Calculated properties

- orthorhombic Cl3CsLi2 (Immm): HSE06 hybrid DFT maximum zone-centre phonon frequency ω_max of the modelled cell 346.2 1/cm
- trigonal BaF6Nb2 (P-31m): optPBE-vdW maximum zone-centre phonon frequency ω_max of the modelled cell 490.4 1/cm
- tetragonal AgBrFr2I5Lu (I4mm): PET-MAD-S 1.6 (machine-learned potential) maximum zone-centre phonon frequency ω_max of the modelled cell 157.6 1/cm, excess enthalpy over a mechanical mixture of Fm-3m Fr2LuAgBr6 and Fm-3m Fr2LuAgI6 3.767 meV per atom
- rhombohedral CaIO6RbSr (R3): r2SCAN+D4 maximum zone-centre phonon frequency ω_max of the modelled cell 727.7 1/cm, excess enthalpy over a mechanical mixture of R-3 RbSr2O6I and R-3 RbCa2O6I 10.99 meV per atom
- tetragonal SeZn (P4_2/mnm): HSE06 hybrid DFT maximum zone-centre phonon frequency ω_max of the modelled cell 225.8 1/cm
- cubic BiC2InY6 (Fm-3m): DFT (PBEsol) maximum zone-centre phonon frequency ω_max of the modelled cell 469.3 1/cm, VRH Poisson's ratio 0.202, longitudinal wave speed cL in a polycrystal 5.145 km s⁻¹, aggregate shear-wave velocity VS 3.145 km s⁻¹, Debye temperature from elastic wave velocities 364.1 K
- LiFeF4 (Cmmm), +1.6% uniaxial strain along [100]: r2SCAN meta-GGA maximum zone-centre phonon frequency ω_max of the modelled cell 532.1 1/cm, largest local spin magnetic moment μ_spin 4.122 μ_B, energy relative to the unstrained structure 1.419 meV per atom, uniaxial stress (tension positive) 2.574 GPa
- orthorhombic BrF3PdTl2 (Amm2): HSE06 hybrid DFT maximum zone-centre phonon frequency ω_max of the modelled cell 498.9 1/cm